DFT results

oxygen vacancy with 2 incorporated fluorine atoms near the interface of amorphous Hf₀.₅Zr₀.₅O₂ on amorphous SiO₂, 1.2 Å into the amorphous Hf0.5Zr0.5O2 from interface 1; HISS (remark: one site in one model; shallow levels aren't counted; includes a wider rearrangement of the stack); thermodynamically stable charge state for all Fermi levels in the gap of amorphous Hf₀.₅Zr₀.₅O₂: 0.00 e